With WC, we obtain for an Ag_Pt center in intermetallic Pt₂ZnGa₂ (P3̄m1) (16.7% Ag) a density of states within about 0.4 eV of the Fermi level of 0.265 states/eV per atom.
Calculations on Zn substituting for Ga in Sc3GaCN (P-3m1) (1 in 6) with r2SCAN+D3(BJ) yield a density of states within about 0.4 eV of the Fermi level of 0.527 states/eV per atom.
With BEEF-vdW, we obtain for intermetallic Ca₄CuNi (Pmn2₁) a density of states within about 0.4 eV of the Fermi level of 0.760 states/eV per atom.
With r2SCAN+SOC, we obtain for A15 V₃Ge (Pm3̄n) a density of states within about 0.4 eV of the Fermi level of 1.196 states/eV per atom.